Computed values

According to r2SCAN+rVV10 on r2SCAN geometries, one impact of a neutral 25 eV Ar atom on β-phase Si3N4(0001) bearing NH2 and NH at 6.0 and 6.0 per nm², after addition of HCl at 5.3 per nm² (normal incidence, aim point 0.1 Å from the highest-lying Si, line–atom distances 1.22 Å (H, 4.1 Å above top) and 0.33 Å (H, 3.1 Å above top), 0 K slab) (remark: not checked against measurements; a longer run might end differently; an atom too slow to escape was removed all the same; one trajectory, not a mean) has a net energy change of the relaxed slab plus any departed species at rest, relative to the pristine slab and the free projectile of 5.97 eV.
At the PBEsol on r2SCAN geometries level, one impact of a neutral 50 eV Ar atom on a-SiO2 (free OH areal density 1.4 nm⁻²) (incident along the normal, aimed at a point 0.1 Å from the highest Si atom, on a line that passes 1.28 Å from O at the top and 1.96 Å from H 0.1 Å above the top, slab at 0 K) (remark: not checked against measurements; the slab is thin for this impact; one trajectory, not a mean; a learned potential made the glass) shows a net energy change of the relaxed slab plus any departed species at rest, relative to the pristine slab and the free projectile of 4.70 eV.